Calculated properties

perovskite neodymium scandium oxide / the study of doping limits (r2SCAN, against HSE06's band edges) / n-type doping limit below the CBM 0.60 eV / p-type doping limit relative to the valence band maximum 0.73 eV